Si0.5Ge0.5(100)-(2×1), with one H on each dimer atom, surface Si atom (bonded to Si and 2 Ge, and to O of the adsorbate; level with the adsorbate-free surface's top heavy atom) beside reacted acetylacetone (enol) (turned into C5H9O2 (with H from the slab, on Si)), coverage 0.82 per nm² by HSE06 ΔSCF on r2SCAN+rVV10 geometries (remark: one random arrangement of the alloy; other products may be lower) => core-level Si 2p3/2 binding energy (from the vacuum level of the adsorbate-free surface, calibrated to one measured line) 104.85 eV, core-level Si 2p3/2 binding-energy shift (relative to the substrate's own line) 0.85 eV
O at the Σ27 (115)[1-10] symmetric tilt grain boundary in fcc Cu, interstitial, 1.0 solute atoms per nm² by DFT-r2SCAN (remark: may depend on the cell's size) => shortest O-Cu distance 1.95 Å, Bader charge of the O solute -1.13 e, expansion normal to the boundary, relative to the clean one 0.08 Å
InGaZnO<sub>4</sub> in the amorphous state, In atom (bonded to 5 O; to 6 O without the defect; 2.48 Å from the defect) at an O vacancy (charge +2; the missing O was bonded to 1 In, 1 Ga and 1 Zn; nearest metals Zn at 2.0 Å, Ga at 2.3 Å, In at 2.5 Å, Ga at 3.1 Å and Ga at 3.3 Å) by DFT-r2SCAN (remark: not checked against measurements; a learned potential made the glass; without the cell's charged background, about 0.2 eV higher per unit of positive charge; with the core hole its sign may differ) => initial-state In 1s binding-energy shift (relative to its element's mean in the defect-free film) 0.22 eV, initial-state In 1s binding-energy shift (relative to the same atom without the defect) 0.72 eV
clean TiN(100) surface, ordered monolayer of the amine C18H39N (R-NH2 → RNH2*, R = octadecyl), 3.74 molecules/nm², 1 per cell by rev-vdW-DF2 (remark: this kind of calculation missed its lab check; such changes were mostly too negative) => change in work function on coating -1.53 eV
alpha-quartz SiO<sub>2</sub> (P3<sub>2</sub>21), hydrogen-oxygen pair (H<sub>i</sub>–O<sub>i</sub>), spin-polarized, total moment 1 μB at charge state 0 and 0 μB at charge state -1, not the lowest-energy structure but a metastable one at charge state -1 by DFT-HSE06 => transition level above valence band (0/-1) 2.96 eV, transition level below conduction band (0/-1) 4.86 eV
yttrium-doped GaN, hexagonal BN-like polymorph with planarity enforced, 33.3% cation-site doping, pinned to the wurtzite polymorph's (0001) surface mesh, biaxial in-plane strain of +1%, cation disorder from a single Ga<sub>32</sub>Y<sub>16</sub>N<sub>48</sub> SQS by HSE06 on r2SCAN+rVV10 geometries (remark: this method missed its lab check) => computed band gap (counting any defect levels) 2.54 eV
CNC(CH3)NC* → CH3CNC* + CN* on Ru(0001) by r2SCAN+rVV10//rev-vdW-DF2 (remark: the same calculation in rev-vdW-DF2 missed its lab check) => activation barrier from the adsorbed reactant 1.28 eV
NH<sub>2</sub> adsorbed on germanium (100)-(2×1) terminated with one Cl per dimer atom, adsorbed as the whole molecule, 0.78 per square nanometre by rev-vdW-DF2//r2SCAN+rVV10 (remark: not checked against measurements; at best metastable, as a reacted form is lower in r2SCAN+rVV10; a bond of the surface opens) => adsorption energy (negative if bound) -1.73 eV
coherent epitaxial Cu film on Rh(111) by RPBE (remark: the same calculation in r2SCAN+rVV10 missed its lab check on wetting) => energy per atom to add monolayer 1 from the unstrained bulk metal (negative if it wets) -0.15 eV, energy per atom to add monolayer 2 from the unstrained bulk metal -0.02 eV, energy per atom to add monolayer 3 from the unstrained bulk metal 0.03 eV, change in surface energy from the first monolayer, against the bulk metal -0.39 J/m², binding energy per atom of the first monolayer against free atoms (positive if bound) 3.19 eV, energy per atom to bury the first monolayer under the substrate's top layer 0.27 eV
the gas-phase reaction Ru(tmm)(CO)2 + Si(OH)(CH3)(OSiH3)2 → RuH(OSi(CH3)(OSiH3)2)(tmm)(CO)2, second reactant: a molecular model of a silanol beside a methyl; surface modeled: a low-k organosilicate; tmm: trimethylenemethane by transition-state theory with Eckart tunneling on r2SCAN-D4//ωB97X-D3(BJ) (remark: not checked against measurements; in ωB97M-V at 300 °C it's limited by the product's own Gibbs energy, so only an upper bound; the pair has a much lower bound form, so the molecule may stay on the site instead; a species has a lower, rearranged form; needs a change of spin, so may be far slower; a species is a high-lying triplet, not what would really form) => log10 of the rate constant in cm³ molecule⁻¹ s⁻¹ (100 °C, singlet path, high-pressure limit) -32.6, log10 of the rate constant in cm³ molecule⁻¹ s⁻¹ (200 °C, singlet path, high-pressure limit) -28.9, log10 of the rate constant in cm³ molecule⁻¹ s⁻¹ (300 °C, singlet path, high-pressure limit) -26.5, log10 of the rate constant in cm³ molecule⁻¹ s⁻¹ (400 °C, singlet path, high-pressure limit) -24.7
amorphous In-Ga-Zn oxide (In:Ga:Zn = 5:1:6), O atom (bonded to 2 In, 1 Ga and 1 Zn; to 1 In, 1 Ga and 1 Zn without the defect; 2.81 Å from the defect) at an O vacancy (charge 0; the missing O was bonded to 1 In, 1 Ga and 1 Zn; nearest metals Ga at 1.5 Å, Zn at 1.7 Å, In at 2.4 Å, Zn at 3.2 Å and In at 3.7 Å) by HSE06 on r2SCAN geometries (remark: such values missed their lab check; a learned potential made the glass) => quadrupole coupling C_Q of ¹⁷O -3.40 MHz
Cl substituting for Si at the coincidence interface of tetragonal MoSi2(110) with Si-terminated 3C-SiC(111), solute at an Si site, 1.1 Å from the interface plane, 0.71 nm² of interface per solute atom, matching 4:9 surface unit cells, rotated 0.1°, SiC at -2% and -2.3% strain by DFT-r2SCAN (remark: not checked against measurements; an idealized interface, with no sites tried inside the SiC) => segregation energy from a substitutional site in bulk MoSi2 (negative if bound) -3.24 eV
cyclo[CH(CH<sub>2</sub>CH<sub>3</sub>)CH<sub>2</sub>CH<sub>2</sub>CH<sub>2</sub>CH<sub>2</sub>]* on Ru/Si-terminated CsCl-type RuSi(110) by detailed balance with unit sticking on optB88-vdW//rev-vdW-DF2 (remark: the same calculation in rev-vdW-DF2 missed its lab check on binding energies) => log10 of the desorption rate constant in s⁻¹ (200 °C) 8.4, log10 of the desorption rate constant in s⁻¹ (300 °C) 10.0, log10 of the desorption rate constant in s⁻¹ (400 °C) 11.0
ZrHfO<sub>4</sub> (Pc), aluminum-vacancy pair (AlHf–VO), ordered alloy, ground-state structure in each charge state by DFT-HSE06 (remark: not checked against measurements) => lowest principal value of the elastic dipole (positive if it expands the crystal) (charge -1, Fermi level at the valence band top) -13.8 eV, middle principal value of the elastic dipole (positive if it expands the crystal) (charge -1, Fermi level at the valence band top) -10.0 eV, highest principal value of the elastic dipole (positive if it expands the crystal) (charge -1, Fermi level at the valence band top) -0.2 eV
Al in place of one Mo atom 1.7 Å below the Si-terminated hexagonal MoSi2(10-11) surface, Al relaxes off the site by rev-vdW-DF2 (remark: this method missed its lab check on pure metals) => substitution energy (Al taken from solid Al, Mo returned to solid Mo) 1.57 eV, segregation energy (from the like site 4.6 Å deep, negative if this site is favored) -1.31 eV
the gas-phase ion-pair formation e⁻ + W(PF3)3 → W(PF3)2⁺ + PF3⁻ + e⁻ by ωB97M-V//ωB97X-D3(BJ) (remark: not checked against measurements; a ground state's spin is unsure) => thermochemical threshold energy at 0 K 10.10 eV